We ran r²SCAN on orthorhombic WSiGe (Pmmn, No. 59) and found that its a-axis lattice constant is 3.265 Å, its b lattice parameter is 7.984 Å and its unit cell dimension c is 6.557 Å.
We ran PBE+D3(BJ) on a bismuth-on-selenium substitution (Bi_Se) (site 1 of 4) in trigonal WSSe (P3m1, No. 156) (1 in 12) and found that its a-axis lattice constant is 3.213 Å, its unit cell dimension c is 25.28 Å, its average bond length at the dopant site (3 nearest neighbors) is 2.899 Å and its per-atom volume change ΔV/V_0 is 1.257 %.